Calculated properties

Q: What does r²SCAN+SOC give for the (110) surface plane of thorium digermanide in I41/amd (7.1 Å film)?
A: The vacuum work function is 3.83 eV.

Q: What does PBE give for the (0001) surface plane of GeSiTa in P3212 (8.9 Å film)?
A: The vacuum work function is 4.25 eV.

Q: What does PBEsol give for a (110) surface slab of gallium(III) phosphide (about 10 Å thick, with Sb for the outermost P)?
A: The vacuum work function is 4.07 eV.

Q: What does PBEsol give for the (001) surface of γ-TiCu in P4/nmm (5.8 Å film)?
A: The vacuum work function is 4.24 eV.

Q: What does PBEsol give for the (010) surface plane of Nb-Mo compound NbMo in Cmmm (9.1 Å film)?
A: The vacuum work function is 4.57 eV.

Q: What does PBEsol give for the (100) surface plane of RuVO4 (ruthenium vanadium oxide) in Cmmm (9.8 Å film)?
A: The vacuum work function is 5.29 eV.

Q: What does PBEsol give for the (001) surface plane of Co-Cu-Al compound Co2CuAl in C2/c (8.3 Å film)?
A: The vacuum work function is 4.81 eV.

Task: estimate the PBE result for the (11-20) surface plane of Ca-Mg compound CaMg in R-3m (3.7 Å film).
Answer: vacuum work function 2.90 eV

Task: estimate the PBE result for the (10-10) surface plane of YAl2N3 (yttrium aluminum nitride) in P-3m1 (8.1 Å film).
Answer: vacuum work function 3.92 eV

Task: estimate the PBEsol result for the (111) surface plane of Cu-Al compound CuAl3 in Pm-3m (6.7 Å film).
Answer: vacuum work function 4.18 eV

In experiments on the (111) surface of Au (Fm-3m), the work function is 5.31 eV (fcc, (111) face).
Task: estimate the r²SCAN+D3(BJ) result for the (111) surface plane of gold (14.2 Å film) (remark: doubtful).
Answer: vacuum work function 5.13 eV

Q: What does PBE give for the (001) surface plane of WCoB (tungsten cobalt boride) in Pnma (6.6 Å film)?
A: The vacuum work function is 4.19 eV.

Q: What does PBEsol give for the (010) surface of Fe2Ni in Immm (8.4 Å film)?
A: The vacuum work function is 4.54 eV.

Measurements on the (001) surface of Ir (Fm-3m) find a work function of 5.67 eV (fcc, single crystal, (001) face).
Task: estimate the PBE+rVV10L result for the (001) surface plane of iridium (5.8 Å film).
Answer: vacuum work function 5.43 eV

Q: What does PBE give for the (110) surface plane of Ru-Co-Ni compound Ru2CoNi in Pmmm (4.2 Å film)?
A: The vacuum work function is 5.10 eV.

Q: What does r²SCAN give for the (010) surface plane of Ta2WMoSi8 (tantalum tungsten molybdenum silicide) in Cmm2 (4.0 Å film)?
A: The vacuum work function is 4.50 eV.